{"formula": "MgRh2PdB", "sg": "P4/mmm, #123", "xc": "SCAN", "calculated E_gap [eV]": 0.00}
{"formula": "Ba2PtAu", "sg": "Amm2, #38", "case": "at 3 GPa", "xc": "DFT-HSE06", "DOS within ~0.2 eV of E_F [states/eV per atom]": 0.497, "mean Fermi speed [10⁵ m/s]": 5.502}
{"formula": "ZnNbF6", "sg": "P312, #149", "xc": "WC", "DOS within ~0.2 eV of E_F [states/eV per atom]": 1.508}
{"formula": "LiLu2O3H", "sg": "Immm", "xc": "MACE-MPA-0 (machine-learned potential)", "mean atomic volume [Å³ per atom]": 9.9}
{"formula": "Nowotny–Juza lithium zinc arsenide", "experimental value": "band gap = 1.51 eV", "xc": "DD-RSH-CAM", "calculated E_gap [eV]": 1.62}
{"formula": "TiAgAl2", "sg": "P4/mmm, #123", "xc": "DFT-r2SCAN", "mean atomic volume [Å³ per atom]": 16.1}
{"formula": "MgIrCuGa", "sg": "F-43m, #216", "xc": "MACE-MPA-0 (machine-learned potential)", "shear modulus (VRH average) [GPa]": 27.43, "E_Hill [GPa]": 76.85, "elastic stiffness coefficient c11 [GPa]": 136.9, "elastic stiffness coefficient c12 [GPa]": 125.5, "elastic stiffness coefficient c44 [GPa]": 66.66, "Hill-averaged Poisson ratio": 0.401}
{"formula": "At2Br", "sg": "C2, #5", "xc": "r2SCAN+D3(BJ)", "remark": "without LO-TO splitting", "ω_max(Γ) [1/cm]": 163}